Calculated properties

Calculations on Pb$_{2}$ZnO$_{2}$I$_{2}$ in C2/m, monoclinic with HSE06+BSE yield a BSE refractive index at 589 nm of 2.829.

With HSE06+BSE, we obtain for MgGeN2 in I-42d a BSE refractive index at 589 nm of 2.314.

Calculations on MgTe in F$\bar{4}$3m, cubic (-3% biaxial strain in the (111) plane) with HSE06+BSE yield a BSE refractive index at 589 nm of 2.699.

Calculations on LiMgInO3 in Imm2 with HSE06+BSE yield a BSE refractive index at 589 nm of 1.990.

With HSE06+BSE, we obtain for MgZnO2 in Cmmm (+1% biaxial strain in the (001) plane) a BSE refractive index at 589 nm of 1.929.

Calculations on β-SrBr$_{2}$ with HSE06+BSE yield a BSE refractive index at 589 nm of 2.005.

With G0W0+BSE, we obtain for ordered Al$_{0.5}$Ga$_{0.5}$N in P$\bar{4}$m2, tetragonal (2 + 2 superlattice) a BSE refractive index at 589 nm of 2.238.

With HSE06+BSE, we obtain for BaSrHf2O6 in R3 (+2.25% shear strain between [0001] and [11-20]) a BSE refractive index at 589 nm of 2.029.